Substitutional F on the O site (site 5 of 6) in triclinic K$_{2}$Cu$_{3}$Se$_{4}$O$_{12}$ [P-1] (on 1 of 24 sublattice sites) was studied in r²SCAN, where its total spin moment per cell equals 5 μ_B and its largest local spin magnetic moment μ$_{spin}$ equals 0.695 μ_B.